## tetragonal Ba3 In2 O5 Te1 [P4/mmm, no. 123]
GLLB-SC results
computed excess of the least direct gap over the band gap in GLLB-SC: 0.00 eV

## Na5AsSe4Br2 [Amm2]
GLLB-SC results
computed excess of the least direct gap over the band gap in GLLB-SC: 0.03 eV

## Na6CdCl8 [Fm-3m]
GLLB-SC results
computed excess of the least direct gap over the band gap in GLLB-SC: 0.00 eV